Compound, Space group, System, Method, Lowest zone-center optical phonon frequency (negative if imaginary) [cm^-1]
CsScS2, P63/mmc, "ε_[1-100] = -3%, uniaxial", PBEsol, 49.92
SrIr5, P6/mmm, -, HSE06, -90.41